{"compound": "gaseous AlF3(SMe2)", "system": "name: (dimethyl sulfide)trifluoroaluminium", "method": "CCSD(T)//ωB97X-D3(BJ)", "remark": "not checked against measurements", "vertical ionization energy [eV]": 11.22, "adiabatic ionization energy (the cation is in loosely held pieces) [eV]": 9.59, "adiabatic electron affinity (the anion is in loosely held pieces) [eV]": 0.94, "anion vertical detachment energy (the anion is in loosely held pieces) [eV]": 4.68}
{"compound": "InGaZnO₄ (amorphous, quench rate = 270 K/ps)", "system": "O atom (bonded to 2 In, 1 Ga and 1 Zn at 1.85 to 2.31 Å), defect-free, quenched sample 7", "method": "HSE06 on r2SCAN geometries", "remark": "such values missed their lab check; a learned potential made the glass", "quadrupole coupling C_Q of ¹⁷O [MHz]": 3.88}
{"compound": "cubic AlIr", "space_group": "Pm3̄m", "system": "substrate-free layer, 0.64 nm thick, parallel to the (110) plane, 3 atomic layers, with 7.9 O atoms/nm² adsorbed in an ordered layer on the top face", "method": "RPBE on rescaled r2SCAN geometries", "remark": "this method missed its lab check on elements' work functions", "work function (mean of the top and bottom faces) [eV]": 5.31}
{"compound": "gaseous CF3CF=CHF⁻", "system": "doublet, anion of: (Z)-1,2,3,3,3-pentafluoropropene", "method": "ωB97X-D3(BJ)", "remark": "the ion is twisted about the double bond; the ion is at best metastable", "shortest C-F bond length [Å]": 1.358, "longest C-F bond length [Å]": 1.422, "C-H bond length [Å]": 1.085, "shortest C-C bond length [Å]": 1.393, "longest C-C bond length [Å]": 1.462}
{"compound": "P42/nmc tetragonal HfO₂, Ni on 3.12% of cation sites, compensating O vacancies on 1.56% of O sites", "system": "stress-free, one quasi-random Hf31NiO63 cell", "method": "DFT-LDA", "remark": "not checked against measurements; the tetragonal cell is distorted, and is tetragonal only on average", "shortest edge of the pseudocubic cell [Å]": 5.009, "middle edge of the pseudocubic cell [Å]": 5.011, "longest edge of the pseudocubic cell [Å]": 5.095}
{"compound": "CH₂OH adsorbed on (110)-oriented Mo precovered with ethylbenzene at 1.7 × 10¹⁴ molecules/cm²", "system": "1.75 nm² cell, PhEt: ethylbenzene", "method": "RPBE//rev-vdW-DF2", "remark": "the same calculation in rev-vdW-DF2 missed its lab check on clean surfaces; the search may have missed a lower arrangement of the layer", "formation energy (against CH4(g), H2O(g) and H2(g)) [eV]": 1.65}
{"compound": "the gas-phase reaction MgH2 → MgH + H", "method": "a collision-limit estimate on ωB97M(2)//PBE0-D3(BJ)", "remark": "not checked against measurements", "log10 of an upper bound on the high-pressure rate constant in s⁻¹ (200 °C)": -15.6, "log10 of an upper bound on the high-pressure rate constant in s⁻¹ (300 °C)": -10.0, "log10 of an upper bound on the high-pressure rate constant in s⁻¹ (400 °C)": -6.1}
{"compound": "a vacancy of N at the 180° domain wall on (10-10) in wurtzite AlN", "system": "the zigzag inversion boundary IDB*, charge +1, one defect per 185 Å² of wall, wall moving held flat", "method": "HSE06 on r2SCAN+rVV10 geometries", "remark": "not checked against measurements", "barrier for the same area of wall without the defect [eV]": 5.947}
{"compound": "wurtzite polymorph of Ga₀.₇₅Sc₀.₂₅N with 4.17 vacancies per 100 cation sites charge-balanced by 4.17 vacancies per 100 N sites", "system": "stress-free, one quasi-random Ga34Sc12N46 cell", "method": "DFT-LDA", "lattice constant a [Å]": 3.213, "lattice constant c [Å]": 5.170}
{"compound": "gaseous RhF2Cl⁻", "system": "doublet, anion of: chlorodifluororhodium", "method": "B2GP-PLYP-D3(BJ)//ωB97X-D3(BJ)", "remark": "a ground state's spin is unsure", "electronic energy of the quartet relative to the doublet [eV]": 0.09}
{"compound": "thermal ALD of RuSi on Ru/Si-terminated CsCl-type RuSi(110) from RuCp2, then Si3H8", "system": "doses: 10 Pa for 2 s then 100 Pa for 10 s, with 5 s purges", "method": "a mean-field microkinetic model on r2SCAN+rVV10//rev-vdW-DF2 (worse than guessing on published processes)", "remark": "this model missed its lab check; growth from the precursor alone may be false; the model has no sink for the precursor's carbon, so any that stays limits growth; no growth of RuSi, with solid SiC favoured; that may be false, as this functional puts deposition too far uphill", "net Ru growth per cycle (100 °C) [atoms/nm²]": 0.00, "net Si growth per cycle (100 °C) [atoms/nm²]": 0.00, "net Ru growth per cycle (200 °C) [atoms/nm²]": 0.00, "net Si growth per cycle (200 °C) [atoms/nm²]": 0.00}
{"compound": "gas-phase reaction SnCl2(OH)2 → SnCl(OH)2 + Cl", "method": "ωB97M(2)//PBE0-D3(BJ)", "bond dissociation enthalpy at 298 K [kJ/mol]": 361.0}
{"compound": "adsorbed HfBr₃ on Hf/N-terminated HfN(100)", "method": "r2SCAN+rVV10//rev-vdW-DF2", "remark": "the same calculation in rev-vdW-DF2 missed its lab check", "adsorption energy (negative if bound) [eV]": -4.75, "formation energy (against Hf(s), HBr(g) and H2(g)) [eV]": -7.58}
{"compound": "tetragonal Al₂Cu", "space_group": "I4/mcm", "system": "vacancies created by randomly removing Cu atoms, 11.9 per 100 lattice sites, or 36% of the Cu sites", "method": "DFT (PBEsol)", "remark": "a cell changed shape, which a film might not allow", "typical distance from Cu to the nearest Cu [Å]": 2.48, "typical distance from Cu to the nearest Al [Å]": 2.45, "typical distance from Al to the nearest Al [Å]": 2.73}
{"compound": "amorphous phase of In-Ga-Zn-O with 1:2:1 cation stoichiometry", "system": "Ga atom (bonded to 4 O; 3.36 Å from the defect) at an O vacancy (charge 0; the missing O was bonded to 1 In and 2 Ga; nearest metals Ga at 1.4 Å, In at 1.7 Å, Ga at 2.9 Å, Zn at 3.3 Å and Ga at 3.4 Å)", "method": "HSE06 on r2SCAN geometries", "remark": "such values missed their lab check; a learned potential made the glass", "quadrupole coupling C_Q of ⁷¹Ga [MHz]": -15.9}
{"compound": "polar orthorhombic HfO₂", "space_group": "Pca2₁", "system": "oxygen vacancy, charge +1, spin 1/2, on the O site with 3 Hf at a mean 2.10 Å, about C1 symmetry, nucleus: Hf with 6 O at 2.10 to 2.20 Å, with the most spin", "method": "PBEsol on HSE06 geometries", "remark": "the electron may be partly the host's own", "net spin on the atom (in its Voronoi cell) [electrons]": 0.238}
{"compound": "F-terminated α-cristobalite SiO₂(101) surface (4.9 F/nm²) after adsorption of 1.2 HF molecules per nm²", "system": "1.63 nm² cell", "method": "HSE06//r2SCAN+rVV10", "remark": "a rebuilt layer, which a real surface needn't reach", "highest occupied level of the slab's upper half (relative to vacuum) [eV]": -8.91, "lowest unoccupied level of the slab's upper half (relative to vacuum) [eV]": -1.85}
{"compound": "cubic Pt", "space_group": "Fm3̄m", "system": "kink in a densely packed, square-faceted step of type A on the (111) facet, unreconstructed, from the vicinal (15 13 23) surface with kinks 12.5 Å apart and terraces 9.1 Å wide", "method": "LDA on rescaled PBEsol geometries", "remark": "the same calculation in r2SCAN+rVV10 missed its lab check; not converged with the slab's thickness or the k-mesh", "kink formation energy [meV]": 207, "mean distance between thermal kinks (estimated at 25 °C for independent kinks) [nm]": 440, "mean distance between thermal kinks (estimated at 200 °C for independent kinks) [nm]": 23, "mean distance between thermal kinks (estimated at 400 °C for independent kinks) [nm]": 5.2}
{"compound": "Cu", "space_group": "Fm-3m", "system": "randomly placed Cl atoms on Cu sites, 2.9 per 100 lattice sites", "method": "DFT (PBEsol)", "density [g/cm³]": 9.03, "volume change from the perfect crystal with as many sites (uncertain by 0.5 points or more) [%]": 2.4}
{"compound": "B2 AlNi", "space_group": "Pm3̄m", "system": "silver at the aluminum position", "method": "RPBE", "remark": "not checked against measurements", "isotropic principal value of the elastic dipole (positive if it expands the crystal) [eV]": 4.6}
{"compound": "gas-phase dissociative ionization e⁻ + Se(iPr)2 → Se(iPr) + iPr⁺ + 2 e⁻", "method": "PBE0-D3(BJ)//ωB97X-D3(BJ)", "remark": "not checked against measurements", "thermochemical threshold energy at 0 K [eV]": 9.83}
{"compound": "gaseous SnMe3Cl", "system": "name: chlorotrimethyltin", "method": "CCSD(T)//ωB97X-D3(BJ)", "remark": "not checked against measurements", "vertical ionization energy [eV]": 10.05, "adiabatic ionization energy [eV]": 9.22, "adiabatic electron affinity [eV]": 0.12, "anion vertical detachment energy [eV]": 1.88}
{"compound": "Se-substitutional Br in freestanding ML GaSe", "method": "rev-vdW-DF2", "remark": "a lower bound, as the guest's own compounds aren't counted; not checked against measurements", "formation energy when neutral (Ga-rich, with Br from solid Br) [eV]": 0.21, "formation energy when neutral (Se-rich, with Br from solid Br) [eV]": 1.27}
{"compound": "ruthenium–tungsten neutral-atom pair in isolation", "system": "lowest electronic state found, relative to the separate atoms", "method": "scalar-relativistic Hartree-Fock", "remark": "not checked against measurements; lacks spin-orbit coupling, which matters here", "interaction energy (1.1 Å apart) [eV]": 135.7, "interaction energy (1.2 Å apart) [eV]": 82.65, "interaction energy (1.3 Å apart) [eV]": 50.19, "interaction energy (1.4 Å apart) [eV]": 30.40, "interaction energy (1.5 Å apart) [eV]": 18.41, "interaction energy (1.6 Å apart) [eV]": 11.43}